Computed values

| Crystal | Symmetry | Case | Functional | Remark | Result |
|---|---|---|---|---|---|
| Th₄N₄I₃Br | I4mm | - | PET-MAD-S 1.6 (machine-learned potential) | - | K0 27 GPa |
| Ta₃Rh₅ | Cmmm | -1.6% biaxial strain in the (001) plane | MACE-MPA-0 (machine-learned potential) | without LO-TO splitting | highest Γ-point phonon frequency 218 cm-1 |